Computed values

When orthorhombic Ge1 Ho1 Rh1 in Pnma is calculated with r²SCAN, the interband ε_2 averaged over 800–2500 nm is 28.

When orthorhombic Ag1 Sr1 Te3 Y1 in Cmcm is calculated with r²SCAN+rVV10, the C11 is 84.4 GPa, the C12 is 30.3 GPa, the C13 is 21.2 GPa, the C22 is 65.5 GPa, the C23 is 25.3 GPa and the C33 is 73.8 GPa.

We ran r²SCAN on monoclinic Ba2 Gd2 O13 Si4 in C2/c and found that its Si 3p orbital occupancy per atom is 0.9, its normalized first moment of the occupied Si 3p projected density of states about the VBM is -4.03 eV, its O 2p orbital occupancy per atom is 5.1 and its normalized first moment of the occupied O 2p projected density of states about the VBM is -2.29 eV.

We ran r²SCAN on orthorhombic Cu1 Ir5 Mg6 in Cmmm and found that its unscreened intraband plasma energy is 5.62 eV, its minimum unscreened ħω_p over polarizations is 5.07 eV, its lowest bulk plasmon energy is 16.44 eV, its Q_LSP (−ε′/ε″) at 633 nm is 0.76, its α_s (opaque sample) is 30 % and its visible transmittance T_vis at a film thickness of 10 nm is 31 %.

When triclinic S11 Ta2 Tl4 in P1̄ is calculated with r²SCAN+rVV10, the C44 is 8.2 GPa, the C55 is 11.0 GPa, the C66 is 12.5 GPa, the C14 is -4.0 GPa, the C15 is 2.4 GPa and the C16 is -1.9 GPa.

We ran r²SCAN on monoclinic C6 La1 Y2 in C2/m and found that its N_5d(E_F) of La in states/(eV·La atom) is 0.52, its N_4f(E_F) of La in states/(eV·La atom) is 0.13, its N_4d(E_F) of Y in states/(eV·Y atom) is 0.41 and its N_2p(E_F) of C in states/(eV·C atom) is 0.15.

We ran r²SCAN on tetragonal Ga2 Ir2 Sr1 in P4/nmm and found that its Ir 5d orbital occupancy per atom is 8.3, its normalized first moment of the occupied Ir 5d projected density of states about E_F is -2.33 eV, its Ga 4s orbital occupancy per atom is 1.2, its normalized first moment of the occupied Ga 4s projected density of states about E_F is -6.88 eV, its Ga 4p orbital occupancy per atom is 2.2 and its normalized first moment of the occupied Ga 4p projected density of states about E_F is -3.29 eV.

When C20H20Cl2CoN4O10 in P-1 is calculated with r²SCAN+rVV10, the C24 is -3.0 GPa, the C25 is 5.0 GPa, the C26 is 3.5 GPa, the C34 is 9.7 GPa, the C35 is 18.9 GPa and the C36 is 8.9 GPa.

When triclinic O13 S2 Te2 Yb2 in P1̄ is calculated with r²SCAN shifted to the HSE06 gap, the long-wavelength refractive index is 1.70, the optical dielectric constant is 2.89, the 589 nm refractive index is 1.72, the birefringence Δn at long wavelengths is 0.058, the birefringence at 589 nm is 0.061 and the constringence is 54.

When orthorhombic C4 Hf3 Nb1 in Cmmm is calculated with r²SCAN, the average QTAIM charge of Hf is 2.05 e, the average QTAIM charge of Nb is 1.91 e and the average QTAIM charge of C is -2.02 e.

We ran r²SCAN on monoclinic Al1 O6 Sc1 Y2 in P2₁/c and found that its shortest Al–O bond length is 1.91 Å, its shortest Sc–O bond length is 2.08 Å and its shortest Y–O bond length is 2.24 Å.

We ran r²SCAN on cubic Al1 Co1 Ni1 Zn1 in F4̄3m and found that its interband ε_2 at 3 eV is 8.5 and its interband ε_2 at 5 eV is 12.

We ran r²SCAN on Y2Co2Ge2C in C2/m and found that its shear modulus of elasticity is 70.2 GPa, its Young's modulus (Y) is 176 GPa, its Poisson ratio is 0.25, its calculated density is 6.70 g/cc, its bulk modulus B is 117 GPa and its universal anisotropy is 0.66.

We ran r²SCAN on PbUHfO6 in P-31c and found that its lead electric field gradient (V_zz) is -2.33 ×10²¹ V/m², its lead electric field gradient (EFG) asymmetry parameter is 0.00, its uranium electric field gradient (V_zz) is 39.2 ×10²¹ V/m², its uranium electric field gradient (EFG) asymmetry parameter is 0.00, its hafnium electric field gradient (V_zz) is 8.76 ×10²¹ V/m² and its hafnium electric field gradient (EFG) asymmetry parameter is 0.00.

We ran r²SCAN+rVV10 on orthorhombic Ge1 Te1 in Pnma and found that its C44 is 38.9 GPa, its C55 is 9.6 GPa and its C66 is 10.6 GPa.

We ran r²SCAN+rVV10 on monoclinic Cd1 H3 I3 S1 in Pm and found that its shortest H–S bond length is 1.37 Å, its shortest H–I bond length is 2.39 Å and its shortest Cd–I bond length is 2.72 Å.

When hexagonal Au1 In1 Mg1 in P6̄2m is calculated with r²SCAN, the ε_1 at 633 nm is -10 and the Im(ε) at 633 nm is 20.

When monoclinic Cd1 H1 K2 Sb1 in P2₁/m is calculated with HSE06, the computed min. direct gap is 1.56 eV, the computed electronic band gap E_g with SOC included is 1.44 eV and the computed direct band gap with SOC is 1.46 eV.

We ran r²SCAN on tetragonal ordered Ta₂Ge₀.₅Si₀.₅ in P4/mcc and found that its Ta 5d orbital occupancy per atom is 4.1, its normalized first moment of the occupied Ta 5d projected density of states about E_F is -2.61 eV, its Ge 4s orbital occupancy per atom is 1.2, its normalized first moment of the occupied Ge 4s projected density of states about E_F is -10.30 eV, its Ge 4p orbital occupancy per atom is 3.0 and its normalized first moment of the occupied Ge 4p projected density of states about E_F is -4.61 eV.

When orthorhombic Ag3 Sn1 in Cmcm is calculated with r²SCAN, the C11 is 122 GPa, the C12 is 71.4 GPa, the C13 is 73.5 GPa, the C22 is 119 GPa, the C23 is 71.6 GPa and the C33 is 129 GPa.

When tetragonal Au5 Ca1 Mg4 in P4/mmm is calculated with r²SCAN, the unscreened plasma frequency is 7.31 eV, the root-mean-square Fermi velocity is 10.9 ×10⁵ m/s, the product of electrical resistivity ρ and carrier mean free path λ is 10.6 ×10⁻¹⁶ Ω m², the minimum plasma frequency is 5.81 eV, the Drude plasma energy (maximum over directions) is 7.95 eV and the best-axis ρλ is 9.14 ×10⁻¹⁶ Ω m².

We ran r²SCAN on monoclinic Al2 F2 K2 O3 in C2/m and found that its average electron effective mass is 0.51 m0.

When C26H24N2O4 in P-1 is calculated with r²SCAN+rVV10, the E_form is -0.17 eV atom⁻¹.

We ran r²SCAN+rVV10 on C20H18CdN2O10 in P-1 and found that its average electron effective mass is 5.00 m0.